[DFT-r2SCAN] additional lanthanum atom in the amorphous Mo2C matrix, largest interstitial voids as initial sites, relaxed, arithmetic mean over sites (remark: a learned potential made the glass): Bader charge of La at rest = 1.13 e, volume enclosed by the zero-flux surfaces around La at its equilibrium site = 18.2 Å^3, local magnetic moment of La in the relaxed position = 0 Bohr magnetons, distance from La to its nearest neighbor at rest = 2.53 Å
[r2SCAN+rVV10] SiCO glass without hydrogen (carbon content 9 at.%, represented by Si42C10O64), reaction Si-C + HCl → Si-Cl + H-C of one molecule with one Si-C bond, at one 1.97 Å bond picked for a low transition state, with the attacked Si bonded to 2 O and 2 C, and the leaving C to 4 Si at angles of 84°, 104° and 129° to the bond, before the molecule comes (remark: the glass is a bond-switching model): QTAIM charge of the attacked Si center = 3.02 e, QTAIM charge of the leaving C atom = -2.68 e
[HSE06-D3//r2SCAN+rVV10] B2H6 adsorbed on fluorinated bixbyite Y2O3(111) with 3.1 bridging F per nm², coverage 0.52 per nm², reacted: 1 of its B on 1 O and 1 Y, 1 of its B on 1 Y, 2 of its H on 1 Y, rearranged, and in the adsorbate 1 B-H bond opened (remark: not checked against measurements; other products may be lower): energy change on reactive adsorption of the gas-phase molecule (negative if exothermic) = -2.04 eV
[r2SCAN+rVV10//rev-vdW-DF2] adsorbed SiH2Cl on CoSi(100) (mixed Co/Si termination, CO precoverage 3.4 nm⁻²), supercell area of 1.17 nm² (remark: the same calculation in rev-vdW-DF2 missed its lab check on clean surfaces; the slab's lower magnetic state isn't used): energy of formation from SiH4(g), HCl(g) and H2(g) = -2.65 eV, ΔE_ads relative to the clean surface (positive = weaker adsorption) = -0.10 eV
[rev-vdW-DF2] gaseous GaC12H32NOSi2, the monomer of Ga2(CH2SiMe3)4(dmae)2 (CH2SiMe3 has SMILES C[Si](C)(C)[CH2-]), from the crystal, s.g. C2/c, 2 f.u./primitive cell, hypothetical packing copied from the In compound: net dipole moment = 5.26 D
[DFT-r2SCAN] AuAl2 (space group Fm-3m), free-standing 1.7 nm thick (110) film, 8 atomic layers, 300 K, current along [1-10] (remark: not checked against measurements): width-normalized ballistic conductance = 15.1 G₀/nm, ballistic conductance per unit area = 0.691 ×10¹⁵ S/m², specific ballistic conductance (G/A) divided by its bulk value = 0.969, conductivity ratio σ/σ_bulk assuming equal, constant relaxation times = 0.808
[DFT-r2SCAN] IrSi (space group Pnma), iodine trapped by the silicon vacancy, I coordinated by 6 Ir and 4 Si, vacancy formation energy included, I referenced to I2 gas and removed Si to elemental Si (remark: not checked against measurements): energy of solution ΔE_sol (ZPE not included) = 4.11 eV, E_sol (with ZPE) = 4.14 eV
[LAK on r2SCAN geometries] amorphous InGaZnO_x (In/Ga/Zn molar ratio 4/1/1), In atom (bonded to 5 O; 3.30 Å from the defect) at interstitial H (charge -1; as H on metal; nearest metals Zn at 1.7 Å, In at 1.8 Å, Ga at 2.8 Å, In at 3.3 Å and In at 3.4 Å) (remark: such values missed their lab check, which had only other elements; a learned potential made the glass; usually not the lowest form at this charge; the sign means little, as η is near 1): nuclear quadrupole interaction constant C_Q(¹¹⁵In) = 116 MHz